First-principles data

| formula | system | functional | remark | result |
|---|---|---|---|---|
| clean (100)-oriented TiN surface | C atom (bonded to 2 H and 2 C) of intact adsorbed Si(nPr)(OMe)3, 0.56 nm⁻² coverage | PBEsol ΔSCF on r²SCAN+rVV10 geometries | not checked against measurements; the hole is probably overscreened in this small cell | core-level C 1s binding-energy shift (relative to C bonded to 2 H and 2 C in gaseous Si(nPr)(OMe)3, after adding the adsorbate-free surface's work function) -1.75 eV |
| α-cristobalite SiO2 (101) with silanol number α_OH = 4.9 nm⁻² (single silanols) | C atom (in C4H11HfO2; bonded to 2 H, O and C; one of 2 alike) of the adsorbed product of the step O-Hf(OEt)3* → O-HfH(OEt)2* + MeCH=O (earlier: Hf(OEt)4 monomer binds at O-H and loses OEt as EtOH), 0.61 nm⁻² coverage | PBEsol ΔSCF on r²SCAN+rVV10 geometries | not checked against measurements; the product may have lower forms | core-level C 1s binding-energy shift (relative to C bonded to 2 H, O and C in gaseous Hf(OEt)4) 0.05 eV |
| HfO2(-111) (monoclinic, hydroxylated, 2.3 terminal OH nm⁻² + 2.3 bridging OH nm⁻²) | C atom (bonded to 3 H and C; one of 12 alike) of intact adsorbed Hf(OtBu)4, 0.57 nm⁻² coverage | HSE06 ΔSCF on r²SCAN+rVV10 geometries | not checked against measurements | core-level C 1s binding-energy shift (relative to C bonded to 3 H and C in gaseous Hf(OtBu)4) -0.59 eV |
| bare (-111) surface of monoclinic ZrO2 | C atom (in C5H7O2; bonded to 3 H and C; one of 2 alike) of reacted acetylacetone (enol) (split into C5H7O2 (on Zr) and H (on O)), 0.75 nm⁻² coverage | PBEsol ΔSCF on r²SCAN+rVV10 geometries | not checked against measurements; other products may be lower | core-level C 1s binding-energy shift (relative to C bonded to 3 H and C in gaseous Hacac, a mean over 2 such atoms) -0.94 eV |
| Ru(0001), with a full layer of H in fcc hollows | C atom (bonded to 3 H and Al; one of 2 alike) of intact adsorbed AlHMe2, coverage 0.99 per nm² | r²SCAN ΔSCF on r²SCAN+rVV10 geometries | not checked against measurements; a bond of the surface opens | core-level C 1s binding-energy shift (relative to C bonded to 3 H and Al in gaseous AlHMe2, after adding the adsorbate-free surface's work function) -1.87 eV; initial-state part of the C 1s shift (relative to C bonded to 3 H and Al in gaseous AlHMe2, after adding the adsorbate-free surface's work function) 0.13 eV; final-state (screening) part of the C 1s shift (relative to C bonded to 3 H and Al in gaseous AlHMe2, after adding the adsorbate-free surface's work function) -2.00 eV |
| p(2×1)-O/Mo(110) (0.5 ML, threefold hollow) | C atom (in C4H10N; bonded to 3 H and C; C-C 1.52 Å) of reacted Hf(NEt2)4 (split into C12H30HfN3 (on O) and C4H10N (on Mo)), 0.55 nm⁻² coverage | RPBE ΔSCF on r²SCAN+rVV10 geometries | not checked against measurements; other products may be lower | core-level C 1s binding-energy shift (relative to C bonded to 3 H and C in gaseous Hf(NEt2)4, after adding the adsorbate-free surface's work function) -0.39 eV |
| SiO2 on 4H-SiC(1-100) | C atom (bonded to 4 Si at 1.86 to 1.90 Å; 2.3 Å from the defect's centre; 3.7 Å into the 4H-SiC from the interface) at interstitial H (charge -1; 5.5 Å into the 4H-SiC from the interface) in a stack | HSE06 ΔSCF | atoms' shifts narrowly missed their lab check; one small model of the interface | core-level C 1s binding-energy shift (relative to the mean line inside the 4H-SiC without the defect) -0.66 eV |
| hydroxylated α-Al2O3(0001), with 15.3 bridging OH per nm² | C atom (in a molecule with no bond to the surface; bonded to 3 H and C; one of 2 alike) of intact adsorbed tricarbonyl(2,3-dimethylbutadiene)ruthenium, coverage 0.73 per nm² | HSE06 ΔSCF on r²SCAN+rVV10 geometries | not checked against measurements | core-level C 1s binding-energy shift (relative to C bonded to 3 H and C in gaseous Ru(dmbd)(CO)3) -1.64 eV |
| β-Si3N4 (0001) facet functionalized with NH2 at 6.0/nm² and NH at 6.0/nm² | C atom (in a molecule with no bond to the surface; bonded to H, C and 2 Co) of intact adsorbed dicobalt hexacarbonyl tert-butylacetylene, 0.67 nm⁻² coverage | PBEsol ΔSCF on r²SCAN+rVV10 geometries | not checked against measurements; less sure, as electrons probably drifted into a level that the hole pulls down | core-level C 1s binding-energy shift (relative to C bonded to H, C and 2 Co in gaseous CCTBA) -1.20 eV |
| clean (10-10)-oriented GaN surface | C atom (in C4H13N2Si; bonded to 3 H and N; C-N 1.49 Å; one of 2 alike) of reacted SiH(NMe2)3 (split into C4H13N2Si (on Ga and N) and C2H6N (on Ga)), 1.01 nm⁻² coverage | HSE06 ΔSCF on r²SCAN+rVV10 geometries | not checked against measurements; other products may be lower | core-level C 1s binding-energy shift (relative to C bonded to 3 H and N in gaseous SiH(NMe2)3) -0.09 eV |